crystal	symmetry	functional	phonon free energy Fph(50 K) [meV per atom]	phonon free energy Fph(100 K) [meV per atom]	phonon free energy Fph(200 K) [meV per atom]	phonon free energy Fph(298 K) [meV per atom]	phonon free energy Fph(600 K) [meV per atom]	phonon free energy Fph(1000 K) [meV per atom]
warwickite BGaMgO4	-	DFT-r2SCAN	94	93	88	77	12	-126
Ba3SrSn2	Ibam	DFT-r2SCAN	11	1	-36	-85	-281	-600
GaLaO4Sr	I4mm	DFT-r2SCAN	53	51	39	19	-82	-274
Fr2NaCmBr6	Fm-3m	r2SCAN+rVV10	12	0.0	-40	-91	-292	-619
Te2W	P-6m2	r2SCAN+rVV10	26	21	-1	-34	-180	-433
BaCuO3Sr	C2/m	DFT-r2SCAN	45	43	30	7	-103	-307
O3PbTi	R-3	r2SCAN+rVV10	60	57	45	25	-74	-261
KGd(SO4)2·H2O	P21/c	DFT-r2SCAN	116	114	103	86	4	-153
In2PSb	I-42d	r2SCAN+rVV10	29	23	0.0	-34	-182	-436
K3S8Sc3Sn	R-3m	DFT-r2SCAN	36	33	17	-9	-131	-353
ZnBeSe2	P-4m2	DFT-r2SCAN	43	39	24	-1	-119	-333
Cu3V2O8	P21/c	DFT-r2SCAN	70	69	60	43	-43	-211
CsF2	I4/mmm	DFT-r2SCAN	23	16	-12	-51	-214	-489
Cd4HgS5	R3m	r2SCAN+rVV10	30	23	-1	-36	-186	-444
FeMgO4Rh	P4122	r2SCAN+U	73	72	66	53	-20	-173
Ba4Gd2Cd3S10	Cmc21	r2SCAN+rVV10	28	23	2	-31	-175	-425
FNTi	Pmmn	r2SCAN+rVV10	70	68	61	46	-35	-198
CaIn	Pm-3m	DFT-r2SCAN	20	13	-16	-56	-222	-503
Ba3Cu2O5S2Sc2	I4/mmm	DFT-r2SCAN	43	39	23	-3	-124	-342
antifluorite K2O	Fm-3m	DFT-r2SCAN	30	26	7	-23	-158	-397
Co6Al5Si	Cmmm	DFT-r2SCAN	52	51	43	25	-67	-247
As2O5	P212121	DFT-r2SCAN	84	83	76	64	-8	-155
Sb4Zr5	P63/mcm	DFT-r2SCAN	25	21	-1	-34	-180	-433
MnO6TeTi	P-31c	r2SCAN+U	72	71	63	48	-32	-192